BEEF-vdW on rev-vdW-DF2 geometries gives an ordered monolayer of the phosphonic acid C8H19O3P (R-PO(OH)2 → RPO3H* + ½ H2, R = octyl) on (101̄0) face of bare ruthenium (surface density 4.36 molecules per nm², 1 in each cell) (remark: not checked against measurements) a reaction energy per molecule (from the uncoated surface and the gas, negative if favourable) of -2.49 eV and a work function of the uncoated surface of 4.96 eV.
HSE06//r2SCAN+rVV10 predicts that the reaction HCl(g) → HCl(surface, split or whole) on rearranged configuration of a-SiO₂ with surface OH after HCl adsorption at 1.4 molecules/nm² (1.45 nm² supercell) (remark: not checked against measurements; a rebuilt layer, which a real surface needn't reach; one patch of a glass that a learned potential made) has a mean reaction energy (from 0.7 per nm² up to this coverage) of -0.44 eV.